{"compound": "VTa2NbC4", "space_group": "P4/mmm", "method": "PBEsol", "bulk modulus B [GPa]": 328}
{"compound": "YAg2In", "space_group": "No. 139", "method": "r2SCAN+rVV10", "average DOS within approximately ±0.4 eV of the Fermi level [states/eV per atom]": 0.335}
{"compound": "ordered Cd0.75Hg0.25SbAs", "space_group": "No. 160", "system": "+1.5% biaxial strain in the (0001) plane", "method": "HSE06", "volume [Å³ per atom]": 26}
{"compound": "GeSiC", "space_group": "No. 156", "method": "PBEsol", "remark": "without LO-TO splitting", "highest Γ-point phonon frequency [1/cm]": 717}